First-principles data

Crystal, Case, Theory, Remark, Result
amorphous GeO2 network, "reaction Ge-O + CH3OH → Ge-OCH3 + H-O of one molecule with one Ge-O bond, single typical site: bond length 1.74 Å, Ge under attack with 4 O neighbors, departing O with 2 Ge neighbors and a bond angle of 126°", r²SCAN+rVV10, not checked against measurements; a learned potential made the glass; other bonds change too, energy of the molecule beside the bond before it reacts (relative to the free gas and the empty glass) -0.61 eV
amorphous HfO2, "one triplet O2 molecule, at one cell's lowest site, centred 1.62 Å from the nearest atom of the undisturbed glass, closest contact O to Hf 2.27 Å, at rest", r²SCAN+rVV10, a learned potential made the glass; bonds of the glass change; the search can miss sites where the gas takes an electron or reacts, Bader charge of the molecule -0.22 e; share of the free molecule's spin that stays on it 0.88; bond length in the molecule 1.231 Å; largest displacement of an atom of the glass 1.31 Å; strain energy of the glass 0.88 eV; strain energy that stays once the gas is removed 0.36 eV